monoclinic hafnium dioxide, tungsten atom occupying a hafnium lattice site, total magnetic moment 1 μB for q = +1 and 2 μB for q = 0 | r2SCAN (remark: the host also self-traps holes; such values missed their lab check) | emission FWHM at 0 K for hole capture in charge state 0: 0.51 eV
low quartz (silicon dioxide), cadmium atom occupying a silicon lattice site, net spin moment: 4 μB for charge +2, 3 μB for charge +1, metastable defect configuration for charge +1 | HISS (remark: the same atoms are lower as another defect; the spin is unsure; such values missed their lab check) | photoluminescence linewidth at 0 K for recombination of a conduction-band electron with the defect in charge state +2: 0.60 eV
4H-SiC (P63mc), vacancy of C next to a vacancy of Si, on the hexagonal site of C and the quasi-cubic site of Si, net spin 0 μB at charge -2 and 1 μB at charge -3 | DD-r2SCAN (remark: such values missed their lab check) | emission FWHM at 0 K for hole capture in charge state -3: 0.36 eV
beta-silicon nitride (P63/m), silicon-on-nitrogen antisite defect, N sublattice position coordinated by 3 Si atoms, mean separation 1.74 Å, total spin magnetization 1 μB (charge state 0), 0 μB (charge state -1), metastable state of the 0 defect | HSE06 (remark: one charge is never the lowest (negative U); such values missed their lab check) | photoluminescence linewidth at 0 K for recombination of a conduction-band electron with the defect in charge state 0: 0.52 eV | emission FWHM at 0 K for hole capture in charge state -1: 0.48 eV
gallium(III) nitride (GaN), gallium-on-nitrogen antisite defect, total magnetic moment 3 μB for q = +1 and 2 μB for q = 0 | DD-r2SCAN (remark: such values missed their lab check) | photoluminescence linewidth at 0 K for recombination of a conduction-band electron with the defect in charge state +1: 0.41 eV | emission FWHM at 0 K for hole capture in charge state 0: 0.39 eV
diamond cubic Si (Fd-3m), In on Si's site next to a vacancy of Si, net spin 2 μB at charge -1 and 1 μB at charge -2 | DD-r2SCAN (remark: it has rearranged away from the named sites; the spin is unsure; such values missed their lab check) | emission FWHM at 0 K for hole capture in charge state -2: 0.08 eV
germanium (Ge), substitutional copper atom, total magnetic moment 1 μB for q = 0 and 2 μB for q = -1 | DD-r2SCAN (remark: the spin is unsure; depends on the cell's size; such values missed their lab check) | photoluminescence linewidth at 0 K for recombination of a conduction-band electron with the defect in charge state 0: 0.04 eV | emission FWHM at 0 K for hole capture in charge state -1: 0.03 eV